{"compound": "a-HfO₂ with 6.7 F/nm²", "system": "ligand transfer F* + GeCl4 → Cl* + GeFCl3, which hands Cl to a top Hf atom (originally bonded to 5 F and 1 O), 1.19 nm² cell", "method": "rev-vdW-DF2//r2SCAN+rVV10", "remark": "r2SCAN+rVV10 missed its lab check on barriers; one patch of a glass that a learned potential made; the barrier may be largely the molecule's release from another site; the surface is metastable, as it has a lower form", "activation barrier (from the adsorbed state) [eV]": 0.84, "transition-state energy (relative to the separated reactants) [eV]": 0.29, "reverse barrier (from the adsorbed products) [eV]": 0.34, "overall barrier (largest rise from any state to a later one, desorption included) [eV]": 0.93}
{"compound": "Ni2Si", "space_group": "Pnma", "system": "interstitial Zn", "method": "optB86b-vdW on r2SCAN geometries", "remark": "not checked against measurements; it pushes an atom of Si off its site", "solution energy (against bulk Zn) [eV]": 3.63}
{"compound": "additional rhodium atom in the amorphous Zn₂SiO₄ matrix", "system": "Fermi level at mid-gap", "method": "HSE06 on r2SCAN geometries", "remark": "not checked against measurements; a learned potential made the glass", "most stable charge state [e]": 1}
{"compound": "hydroxylated α-Al₂O₃(0001) surface (15.3 bridging OH nm⁻²)", "system": "reaction O-H* + O-SiHCl2* → (O)2SiHCl* + HCl (later ligand exchange; following O-H* + SiHCl3 → O-SiHCl2* + HCl; the grafted Si is bonded to one O of the surface), 1.37 nm² cell", "method": "rev-vdW-DF2//r2SCAN+rVV10", "remark": "not checked against measurements", "reaction energy (to the separated products, at the best site found) [eV]": 0.42}
{"compound": "bare GaAs(110)", "system": "C atom (bonded to 3 H and N; one of 8 alike) of intact adsorbed Ti(NMe2)4, coverage 0.74 per nm²", "method": "r2SCAN ΔSCF on r2SCAN+rVV10 geometries", "remark": "its lab check passed, but had no case like this", "core-level C 1s binding energy (from the vacuum level of the adsorbate-free surface, calibrated to one measured line) [eV]": 291.20}
{"compound": "orthorhombic MoN (molybdenum mononitride)", "space_group": "Pnma, no. 62", "system": "vacancy-mediated migration of K, on Mo's site, paired with a vacancy of Mo, axes b < c < a", "method": "optB86b-vdW on r2SCAN geometries", "remark": "the same calculation in r2SCAN missed its lab check; the perfect host can distort, which makes this less sure; a structure wasn't relaxed in its final electronic state", "activation energy of diffusion at a fixed vacancy concentration [eV]": 2.33}
{"compound": "reaction CH₃CH₂I* → CH₂CH₂I* + H* on Ru(0001) precovered with 2.9 TMM per nm²", "system": "1.02 nm² cell, tmm: trimethylenemethane", "method": "optB88-vdW//rev-vdW-DF2", "remark": "the same calculation in rev-vdW-DF2 missed its lab check on clean surfaces' barriers; further bonds break past the saddle", "activation barrier from the adsorbed reactant [eV]": 1.15, "energy of the transition state relative to the gas-phase reactant [eV]": 0.68}
{"compound": "B-tantalum pentoxide", "space_group": "C2/c, no. 15", "system": "Co at the Ta position (Co_Ta)", "method": "DD-RSH-CAM", "distance from the Co atom to its nearest neighbour, O (charge +6) [Å]": 1.74, "displacement of the Co atom from the lattice site (charge +6) [Å]": 1.12, "distance from the Co atom to its nearest neighbour, O (charge +4) [Å]": 1.74, "displacement of the Co atom from the lattice site (charge +4) [Å]": 0.83, "distance from the Co atom to its nearest neighbour, O (charge +2) [Å]": 1.84, "displacement of the Co atom from the lattice site (charge +2) [Å]": 0.61}
{"compound": "clean RuAl(110) surface", "system": "ordered monolayer of the phosphonic acid C10H6F17O3P (R-PO(OH)2 → RPO3H* + ½ H2, R = 1H,1H,2H,2H-perfluorodecyl), 3.19 molecules per nm², 2 per cell", "method": "optB88-vdW on rev-vdW-DF2 geometries", "remark": "not checked against measurements; r2SCAN+rVV10's magnetism here may be an artefact", "reaction energy per molecule (from the uncoated surface and the gas, negative if favourable) [eV]": -3.14}
{"compound": "V/N co-substituted tetragonal ZrO₂ of space group P42/nmc, with V on 6.25% of cation sites and N on 3.12% of anion sites", "system": "stress-free, one quasi-random Zr30V2O62N2 cell", "method": "r2SCAN+rVV10", "effective coordination number of V": 4.0, "mean bond length of V [Å]": 1.783, "effective coordination number of Zr": 6.5, "mean bond length of Zr [Å]": 2.143, "effective coordination number of O": 3.1, "mean bond length of O [Å]": 2.116}
{"compound": "monoclinic arsenic telluride", "system": "Pd at the As position (Pd_As), on the 4i site with 6 Te neighbours at a mean 2.87 Å", "method": "DD-RSH-CAM", "remark": "this charge state isn't settled", "distance from the Pd atom to its nearest neighbour, Te (charge +1) [Å]": 2.61, "displacement of the Pd atom from the lattice site (charge +1) [Å]": 0.16, "distance from the Pd atom to its nearest neighbour, Te (charge -1) [Å]": 2.59, "displacement of the Pd atom from the lattice site (charge -1) [Å]": 0.10}
{"compound": "the gas-phase dissociative electron attachment e⁻ + SeMe(OSiMe3) → SeMe + OSiMe3⁻", "method": "r2SCAN-D4//ωB97X-D3(BJ)", "remark": "not checked against measurements", "thermochemical threshold energy at 0 K [eV]": -0.15}
{"compound": "the aqueous cleavage of the Zr-O bond of Zr(OH)3-OZr(OH)3 (a cluster model of ZrO2) by HF2⁻ with NH4⁺", "system": "3 further explicit waters, etchant at 1 mol/L, its parts already together, a path on which the metal first binds the new group", "method": "ωB97M-V/C-PCM//B3LYP-D4", "remark": "this method missed its lab check; includes the metal's uptake of water; the metal may hold too few waters; forms with a further bridge, which can be much lower, were left out", "Gibbs energy of the reactant complex relative to the separated reactants (25 °C) [kJ/mol]": -99.0, "Gibbs energy of the first transition state relative to the separated reactants (Zr-F forms, 25 °C) [kJ/mol]": -92.7, "Gibbs energy of the first intermediate relative to the separated reactants (with the bond whole and a new group other than water on the metal, 25 °C) [kJ/mol]": -171.2, "Gibbs energy of the second transition state relative to the separated reactants (Zr-F forms and Zr-O breaks, 25 °C) [kJ/mol]": -137.5, "Gibbs energy of the second intermediate relative to the separated reactants (with the bond whole and a new group other than water on the metal, 25 °C) [kJ/mol]": -212.9, "Gibbs energy of the third transition state relative to the separated reactants (2 H transfers, 25 °C) [kJ/mol]": -170.5}
{"compound": "ordered Hf₀.₅Zr₀.₅O₂", "space_group": "Pc, no. 7", "system": "C-Ta pair (C_O–Ta_Hf), polar orthorhombic phase, Hf and Zr in alternate (001) planes, charge 0, spin 1/2, on the O site with 2 Hf and 1 Zr at a mean 2.11 Å, about C1 symmetry, nucleus: O with 1 Hf at 2.13 Å, 2 Zr at 2.15 to 2.28 Å and 1 Ta at 2.21 Å, 2.73 Å from the atom with the most spin", "method": "HSE", "remark": "this charge is never the stable one", "principal ¹⁷O hyperfine value (smallest in size) [MHz]": -16.3, "principal ¹⁷O hyperfine value (middle in size) [MHz]": -16.4, "principal ¹⁷O hyperfine value (largest in size) [MHz]": -35.3, "core-polarization part of the isotropic ¹⁷O hyperfine coupling [MHz]": 4.66}
{"compound": "reaction of Ta(OH)₂I₃ with H₂O to form Ta(OH)₃I₂ and HI in the gas phase", "method": "CCSD(T)//ωB97X-D3(BJ)", "remark": "the same calculation in ωB97M-V missed its lab check on activation energies; its basis overbinds saddles with such heavy atoms, so the barrier is probably too low", "transition-state enthalpy at 298 K (relative to the separated reactants, singlet path, step 2 of 2) [kJ/mol]": -16.3}
{"compound": "anatase TiO2", "space_group": "I41/amd", "system": "Cr on Ti's site, net spin 1 μB at charge +3 and 2 μB at charge +2", "method": "HISS", "remark": "the same atoms are lower as another defect; the spin is unsure; the host also self-traps holes; such barriers missed their lab check, and real ones can be far lower", "classical capture barrier from the configuration-coordinate curves (hole capture at charge +2) [eV]": 0.09, "Marcus capture barrier (hole capture at charge +2) [eV]": 0.09}
{"compound": "OH-terminated α-cristobalite SiO₂(101) with 4.9 single Si-OH groups per nm²", "system": "loss peak (mostly the umbrella of CH3 bonded to Si) in the infrared difference spectrum (after less before, reacting groups only, field normal to the surface, 20 cm-1 line width) of the step O-SiMe3* + HfCl4 → O-HfCl3* + SiMe3Cl (earlier: SiMe3(NMe2) binds at O-H and loses NMe2 as HNMe2), 1.6 nm² cell", "method": "r2SCAN+rVV10", "remark": "not checked against measurements; the product may have lower forms", "infrared intensity lost (per cell, as that of one line of the same height) [km/mol]": 15}
{"compound": "amorphous In-Ga-O with In:Ga = 1:2", "system": "Ga atom (bonded to 6 O; 3.76 Å from the defect) at an O vacancy holding two H (charge 0; as two H on metals; the missing O was bonded to 2 In and 1 Ga; nearest metals Ga at 1.9 Å, Ga at 2.7 Å, In at 2.9 Å, Ga at 3.2 Å and In at 3.3 Å)", "method": "r²SCAN", "remark": "such values missed their lab check; a learned potential made the glass", "quadrupole coupling C_Q of ⁷¹Ga [MHz]": 16.4, "field-gradient asymmetry η": 0.15}
{"compound": "Ir(CH₂CCH₂)(CO)₃* dissociation into Ir(CO)₃* and CH₂CCH₂* on Ir(111) with 6.2 preadsorbed CH₃C per nm²", "system": "1.61 nm² cell", "method": "harmonic transition-state theory on r2SCAN+rVV10//rev-vdW-DF2", "remark": "the same calculation in rev-vdW-DF2 missed its lab check on clean surfaces' barriers", "log10 of the backward rate constant in s⁻¹ (300 °C, per site at unit coverages)": 3.6}
{"compound": "cubic Ag (silver)", "space_group": "Fm3̄m, no. 225", "system": "substitutional In-Ni pair (both on Ag sites), 108-site supercell, 4.12 Å apart, on lattice sites 4.11 Å apart, sharing 4 host neighbours", "method": "PBEsol on rescaled r2SCAN geometries", "remark": "the same calculation in r2SCAN missed its lab check on indium's pairs in Cu and Ag; may not be converged with the k-mesh", "binding energy (positive if they attract) [eV]": -0.019}
{"compound": "rearranged fluorinated hex-La₂O₃(0001) with F, F-substituted at 0.8 O per nm² (2 F per O)", "system": "1.20 nm² cell", "method": "r2SCAN+rVV10", "number of broken back bonds in the cell": 0}
{"compound": "gas-phase oxygen transfer Ir(acac)(cod) + N2O → IrO(acac)(cod) + N2", "system": "acac: acetylacetonate, cod: 1,5-cyclooctadiene", "method": "r2SCAN-D4//ωB97X-D3(BJ)", "remark": "the same calculation in ωB97M-V missed its lab check on activation energies; strong spin-orbit coupling is left out; a far lower saddle may exist", "activation enthalpy at 298 K (from separated reactants, triplet path) [kJ/mol]": 136.6}
{"compound": "amorphous-phase GaF₃", "system": "ligand transfer F* + TiCl4 → Cl* + TiFCl3, which hands Cl to a top Ga atom (originally bonded to 5 F), 1.39 nm² cell", "method": "rev-vdW-DF2//r2SCAN+rVV10", "remark": "not checked against measurements; one site of one small amorphous model", "reaction energy (from the separated reactants to the separated products) [eV]": -0.59, "reaction energy (from the separated reactants to the adsorbed products, before desorption) [eV]": -0.94, "desorption energy of the gaseous product [eV]": 0.35}
{"compound": "bare bixbyite In2O3(111)", "system": "surface In atom (bonded to 5 O, and to Cl of the adsorbate; 0.8 Å below the adsorbate-free surface's top heavy atom; one of 2 alike) beside reacted SiH2Cl2 (split into ClH2Si (on O) and Cl (on In)), coverage 0.56 per nm²", "method": "r2SCAN+rVV10", "remark": "other products may be lower", "shortest bond length In-O [Å]": 2.13, "longest bond length In-O [Å]": 2.31, "bond length In-Cl (to the adsorbate) [Å]": 2.71}
{"compound": "the reaction AlH(CH3)2* → AlH(CH3)* + CH3* on Al/Ir-terminated IrAl(110) precovered with 7.8 CH3 per nm²", "system": "1.02 nm² cell", "method": "r2SCAN+rVV10//rev-vdW-DF2", "remark": "the same calculation in rev-vdW-DF2 missed its lab check on clean surfaces' barriers; the saddle has no imaginary mode on a rigid slab; the surface itself rearranges; the layer rearranges into a higher form than its reference, and a lower one may exist; the clean surface was searched harder than the layer; it binds differently on the clean surface", "energy of the transition state less that on the clean surface, both relative to the gas [eV]": 3.99}
{"compound": "amorphous In-Zn oxide (In:Zn = 1:5)", "system": "O atom (of a hydroxyl; neighbours Zn at 2.03 Å (which has 4 O), In at 2.24 Å (6 O), In at 2.26 Å (5 O); H at 1.011 Å; 1.01 Å from the defect) at interstitial H (charge +1; as a hydroxyl; nearest metals Zn at 2.3 Å, Zn at 2.4 Å, In at 2.5 Å, In at 2.7 Å and Zn at 2.9 Å), 1 eV broadening, energy scale calibrated to ZnO's measured peak", "method": "LAK with a full core hole on r2SCAN geometries", "remark": "not checked against measurements; a learned potential made the glass", "peak cross-section of the O K-edge absorption (1st of 2 peaks) [Mb]": 0.66, "peak cross-section of the O K-edge absorption (2nd of 2 peaks) [Mb]": 1.74}
{"compound": "reaction TiBr4* → TiBr3* + Br* on Al-terminated γ-TiAl(110) precovered with 3.7 CH3CH(CH2)CH3 per nm²", "system": "1.37 nm² cell", "method": "harmonic transition-state theory on RPBE//rev-vdW-DF2", "remark": "the surface itself rearranges; the layer rearranges into a higher form than its reference, and a lower one may exist; may include a further rebuilding of the surface; getting through the layer probably has a higher barrier; no saddle, as the path falls straight to the products; may be too fast, as any rise to the separated fragments isn't counted", "log10 of the reaction probability per collision from the gas (300 °C, if the layer doesn't block it)": -24.5}
{"compound": "the reaction CH3OH* → CH3* + OH* on Mo(110) precovered with 2.3 acac per nm²", "system": "1.75 nm² cell, acac: acetylacetonate", "method": "r2SCAN+rVV10//rev-vdW-DF2", "remark": "the same calculation in rev-vdW-DF2 missed its lab check on clean surfaces' barriers; the layer has a lower arrangement that the search missed; the barrier may be too low, as DFT didn't follow the whole path", "activation barrier from the adsorbed reactant [eV]": 1.13, "energy of the transition state relative to the gas-phase reactant [eV]": 0.04}
{"compound": "diamond cubic Si", "space_group": "Fd-3m", "system": "Au on Si's site next to Sb on Si's site, charge 0, spin 1, about C3v symmetry, nucleus: Sb with 3 Si at 2.52 to 2.53 Å and 1 Au at 2.62 Å, part of the defect, 2.62 Å from the atom with the most spin", "method": "r2SCAN on HSE06 geometries", "remark": "the ground state is unsure", "quadrupole coupling eQVzz/h of ¹²¹Sb [MHz]": 273, "net spin on the atom (in its Voronoi cell) [electrons]": 0.007}
{"compound": "wurtzite CdS (P6₃mc) containing 1.2×10²¹ cm⁻³ of Br on the S site (6.25% substitution)", "system": "periodic array of neutral dopants, at the undoped r2SCAN+rVV10 lattice, no spin-orbit coupling", "method": "HSE06 on r2SCAN geometries", "remark": "not checked against measurements", "Fermi level above the conduction band edge (undoped host with as many electrons in jellium) [eV]": 1.424}
{"compound": "Ga₂O₃ (amorphous)", "system": "O atom (bonded to 4 Ga; 3.99 Å from the defect) at interstitial H (charge +1; as a hydroxyl; nearest metals Ga at 2.3 Å, Ga at 2.4 Å, Ga at 2.7 Å, Ga at 2.7 Å and Ga at 3.0 Å)", "method": "HSE06 on r2SCAN geometries", "remark": "such values missed their lab check; a learned potential made the glass", "quadrupole coupling C_Q of ¹⁷O [MHz]": 3.91}
{"compound": "bare RuO2(110)", "system": "ordered monolayer of the sulfonic acid C12H26O3S (R-SO3H → RSO3* + H*, R = dodecyl, H* on a surface anion), 5.1 molecules per nm², 2 per cell", "method": "r2SCAN+rVV10 on rev-vdW-DF2 geometries", "remark": "not checked against measurements; r2SCAN+rVV10's magnetism here may be an artefact", "work function of the uncoated surface [eV]": 5.60}